[r²SCAN+rVV10] a free-standing (111) film of 3 cation layers cut from monoclinic (P21/c) Hf0.5Zr0.5O2, Hf and Zr in alternate planes, with 4 H2O taken up on each face per 49 Å² cell (remark: not checked against measurements; sensitive to the arrangement of H): average Bader charge on the cations of cation plane 1, counting from the surface of higher vacuum energy = 2.67 e, average Bader charge on the cations of cation plane 2, counting from the surface of higher vacuum energy = 2.67 e, average Bader charge on the cations of cation plane 3, counting from the surface of higher vacuum energy = 2.67 e
[r²SCAN+rVV10] suspended 6-cation-layer-thick membrane cut parallel to the (101) plane of polar orthorhombic HfO₂ (Pmn2_1), indexed on a 3.4 × 5.1 × 3.8 Å cell, bare, faces named by its polarization as cut (remark: not checked against measurements; the film left that phase as it relaxed, and what it became depends on the search): mean cation q_Bader (cation layer 1 from the +P face) = 2.59 e, mean cation q_Bader (cation layer 2 from the +P face) = 2.65 e, mean cation q_Bader (cation layer 3 from the +P face) = 2.65 e, mean cation q_Bader (cation layer 4 from the +P face) = 2.65 e, mean cation q_Bader (cation layer 5 from the +P face) = 2.65 e, mean cation q_Bader (cation layer 6 from the +P face) = 2.59 e